Computed values

B3TiV in No. 63 by DFT-PBEsol -> ρ_calc 5.09 g/cm^3, signed distance to the hull of all other phases (positive above) 18 meV atom⁻¹, total DOS at the Fermi energy 0.16 per eV per atom
CaMgO2 in No. 62 by DFT-r2SCAN -> rigidity modulus 77 GPa, Young's modulus E 193 GPa